* amorphous InGaZnO4 with 6.9 OH groups/nm², Mo atom (in ClMoO2; bonded to 2 O and Cl, and to O of the surface) of reacted MoO2Cl2 (split into ClMoO2 (on O) and Cl (on Ga)), coverage 0.86 per nm²: PBEsol ΔSCF on r2SCAN+rVV10 geometries (remark: its lab check passed, but had no case like this; one small patch, and a learned potential made the glass; the surface is metastable, as it has a lower form; its calibration, in a metal, may not carry over; other products may be lower; less sure, as electrons probably drifted into a level that the hole pulls down; functionals disagree widely; less sure for a transition metal in a compound) core-level Mo 3d5/2 binding energy (from the vacuum level of the adsorbate-free surface, calibrated to one measured line) 236.91 eV